DFT results

cubic Sc2O3 (Ia-3), Ru on Sc's site, on the 8a site with 6 O neighbours at a mean 2.12 Å | DD-RSH-CAM | d_min(Ru–O), q = 0 2.08 Å | Ru displacement from the ideal lattice site, charge state 0 0.00 Å | d_min(Ru–O), q = -1 2.18 Å | Ru displacement from the ideal lattice site, charge state -1 0.00 Å | d_min(Ru–O), q = -2 2.25 Å | Ru displacement from the ideal lattice site, charge state -2 0.01 Å
MgZnO2 (Pmc21), Ru on Mg's site, an ordered alloy | r²SCAN | d_min(Ru–O), q = +3 1.82 Å | Ru displacement from the ideal lattice site, charge state +3 0.36 Å | d_min(Ru–O), q = +2 1.90 Å | Ru displacement from the ideal lattice site, charge state +2 0.30 Å | d_min(Ru–O), q = +1 2.07 Å | Ru displacement from the ideal lattice site, charge state +1 0.02 Å
ordered PbZr0.5Ti0.5O3 (R3m, rhombohedral), ruthenium atom occupying a zirconium lattice site | HSE06 | d_min(Ru–O), q = 0 1.87 Å | Ru displacement from the ideal lattice site, charge state 0 0.18 Å | d_min(Ru–O), q = -1 1.99 Å | Ru displacement from the ideal lattice site, charge state -1 0.19 Å | d_min(Ru–O), q = -2 2.09 Å | Ru displacement from the ideal lattice site, charge state -2 0.22 Å